First-principles data

1. monoclinic BaTeF in C2/m, monoclinic: r2SCAN+rVV10 energy above the convex hull 30 meV/atom, cohesive energy 4.68 eV atom⁻¹, mass density 5.70 g/cm3, DFT+SOC formation energy -2.801 eV atom⁻¹